Computed values

crystal & space group & theory & calculated bandgap energy [eV] \\
\hline
magnesium zinc oxide (Mg2ZnO3) & Pmmm, No. 47 & GW (G₀W₀@PBE) & 4.38 \\
CSn2N4 & Pm, No. 6 & DFT-HSE06 & 0.99 \\